A Si vacancy (charge 0; 1.0 Å into the Si from the interface; nearest its centre are O at 1.4 Å, Si at 2.3 Å and Si at 2.4 Å) in a stack of SiO2-on-silicon system with (110) substrate orientation was studied in PBEsol on HSE06 geometries (remark: atoms' shifts narrowly missed their lab check; one small model of the interface; atoms move off their sites), where its initial-state Si 2p binding-energy shift caused by the defect (one atom 3.5 Å from the defect's centre, the lower in value of 2 sorts there) equals 0.25 eV, its initial-state Si 2p binding-energy shift caused by the defect (one atom 3.5 Å from the defect's centre, the higher in value of 2 sorts there) equals 0.45 eV, its initial-state O 1s binding-energy shift caused by the defect (one atom 3.5 Å from the defect's centre) equals 0.24 eV, its initial-state Si 2p binding-energy shift caused by the defect (one atom 3.7 Å from the defect's centre, the lower in value of 2 sorts there) equals 0.16 eV, its initial-state Si 2p binding-energy shift caused by the defect (one atom 3.7 Å from the defect's centre, the higher in value of 2 sorts there) equals 0.22 eV and its initial-state O 1s binding-energy shift caused by the defect (one atom 3.7 Å from the defect's centre) equals 0.22 eV. The reaction In(tfac)3* + 3 H* (on O) → In vacancy holding 3 H + In(tfac)3(g) (tfac = trifluoroacetylacetonate) at a top In atom (originally bonded to 5 O) on bare bixbyite In2O3(111) (1.78 nm² cell) was studied in RPBE//r²SCAN+rVV10 (remark: not checked against measurements; a state may be metastable; crowded by its periodic images), where its desorption energy of the etch product equals -0.78 eV. An arsenic atom occupying an oxygen lattice site in alpha-quartz silica in #154 (net spin 1 μB at charge +2 and 0 μB at charge +1, in a metastable form at charge +1) was studied in HISS (remark: it has rearranged away from the named sites; a lower state was found; this method missed its lab check), where its transition level above valence band (+2/+1) equals 3.93 eV and its transition level below conduction band (+2/+1) equals 5.05 eV. an isolated Ge⁰–Ge⁰ atom pair (lowest electronic state found, spin-unrestricted) was studied in scalar-relativistic LDA (remark: unlike r2SCAN's), where its net number of unpaired spins (0.5 Å apart) equals 0.00 and its net number of unpaired spins (1.8 Å apart) equals 0.00. An O atom (bonded to 2 In and 1 Ga; to 2 In and 2 Ga without the defect; 3.31 Å from the defect) at an O vacancy holding one H (charge -1; as H on metal; the missing O was bonded to 1 In, 1 Ga and 1 Zn; nearest metals Zn at 1.9 Å, In at 2.2 Å, Ga at 2.4 Å, Ga at 3.0 Å and Ga at 3.4 Å) in a-InGaZnO (In:Ga:Zn = 2:1:1) was studied in LAK on r²SCAN geometries (remark: such values missed their lab check; a learned potential made the glass; metals trap two of the electrons, and in HSE06 such forms are almost never as stable as charge +1; includes a lasting rearrangement of the glass), where its quadrupole coupling C_Q of ¹⁷O equals 3.76 MHz. wurtzite ZnO:Sc with 4.17% cation-site substitution and 2.08% of cation sites vacant for charge compensation (stress-free, one quasi-random Zn45Sc2O48 cell, single domain) was studied in DFT (LDA) (remark: not checked against measurements; functionals disagree widely), where its piezoelectric constant e33 equals 2.69 C/m². Within hybrid DFT (HSE06), interstitial O next to interstitial O in alpha-Al2O3 in R-3c (charge +2, spin 1, about C1 symmetry, nucleus: O with 4 Al at 1.84 to 2.03 Å, 5.64 Å from the atom with the most spin) is found to have an isotropic ¹⁷O hyperfine coupling a of -9.64 MHz, an axial ¹⁷O hyperfine coupling b (A∥ = a + 2b) of -5.97 MHz, a quadrupole coupling eQVzz/h of ¹⁷O of 2.31 MHz, a field-gradient asymmetry η of 0.15, a net spin on the atom (in its Voronoi cell) of 0.065 electrons and a net s spin on the atom (in its PAW sphere) of 0.003 electrons. A surface Rh atom (bonded to 9 Rh, and to Zr of the adsorbate; 0.1 Å below the adsorbate-free surface's top heavy atom) beside intact adsorbed ZrCl4 on adsorbate-free Rh(111) (coverage 1.01 per nm²) was studied in PBEsol ΔSCF on r²SCAN+rVV10 geometries (remark: its lab check passed, but had no case like this), where its core-level Rh 3d5/2 binding energy (from the Fermi level, calibrated to one measured line) equals 307.05 eV and its core-level Rh 3d5/2 binding-energy shift (relative to the substrate's own line) equals -0.17 eV. Within optB88-vdW//r²SCAN+rVV10, MoO2Cl2 adsorbed on a full inhibitor layer of benzotriazole (bound by benzotriazole → C6H5N3*; 2.0 per nm²) on clean molybdenum (110) surface (1.54 nm² cell) (remark: not checked against measurements) is found to have a molecular adsorption energy (negative if bound) of -2.85 eV. Ia-3 In2O3 with 9.5×10²⁰ Cl atoms/cm³ occupying 2.08% of the O positions (periodic array of neutral dopants, at the undoped r2SCAN lattice, no spin-orbit coupling) was studied in DFT (r2SCAN) (remark: the same calculation in HSE06 missed its lab check), where its rise of the absorption edge (undoped host with as many electrons in rigid bands) equals 1.221 eV, its optical effective mass (undoped host with as many electrons in rigid bands) equals 0.389 m_e and its unscreened plasma energy (undoped host with as many electrons in rigid bands) equals 1.84 eV. layered Y-doped Pca2₁ ZrO2, Y on 12.5% of cation sites filling adjacent cation planes ⊥ b in turn, with compensating vacancies on 3.12% of O sites (stress-free, Zr28Y4O62 cell, lowest unconstrained path found for polarization reversal in 32 formula units) was studied in HSE06 on r²SCAN+rVV10 geometries (remark: the polar phase is strongly distorted), where its computed band gap (at the transition state) equals 5.46 eV. An O atom (bonded to 1 In, 1 Ga and 2 Zn; 3.09 Å from the defect) at an O vacancy (charge 0; the missing O was bonded to 1 In, 1 Ga and 2 Zn; nearest metals Ga at 1.5 Å, Zn at 1.7 Å, In at 2.3 Å, Zn at 2.6 Å and Zn at 3.3 Å) in amorphous InGaZnO4 (a-InGaZnO4) was studied in DFT (r2SCAN) (remark: such values missed their lab check; a learned potential made the glass), where its quadrupole coupling C_Q of ¹⁷O equals 2.35 MHz and its field-gradient asymmetry η equals 0.23. a free-standing (101) film of 8 cation layers cut from non-polar orthorhombic (Pbcn) ZrO2 (indexed on a 5.0 × 5.6 × 5.2 Å cell, with 2 H2O taken up on each face per 41 Å² cell) was studied in PBEsol on r²SCAN+rVV10 geometries (remark: not checked against measurements), where its energy of the crystal that it was cut from relative to the bulk monoclinic (P21/c) phase equals 159.5 meV per cation. A titanium atom occupying a zirconium lattice site in ordered Hf0.5Zr0.5O2 in #2 (an ordered alloy) was studied in G₀W₀@r²SCAN + r²SCAN relaxation energies (remark: less sure for a partly filled d or f shell; the host's gap may be too narrow; not converged with the cell's size; not checked against measurements), where its transition level above valence band (0/-1) equals 3.92 eV. Within scalar-relativistic Hartree-Fock, a pair of neutral Cr and Cu atoms in vacuum (lowest electronic state found, relative to the separate atoms) (remark: not checked against measurements) is found to have an interaction energy (0.6 Å apart) of 595.1 eV, an interaction energy (0.7 Å apart) of 334.4 eV, an interaction energy (0.8 Å apart) of 200.4 eV, an interaction energy (0.9 Å apart) of 125.1 eV, an interaction energy (1 Å apart) of 80.01 eV and an interaction energy (1.1 Å apart) of 52.41 eV. Within BEEF-vdW on rescaled rev-vdW-DF2 geometries, substitutional Zn at the Mo site 0.6 Å below the Si-terminated Mo3Si(110) surface (remark: the same calculation in rev-vdW-DF2 missed its lab check on pure metals) is found to have a substitution energy (Zn taken from solid Zn, Mo returned to solid Mo) of 0.69 eV and a segregation energy (from the like site 4.1 Å deep, negative if this site is favored) of -1.00 eV.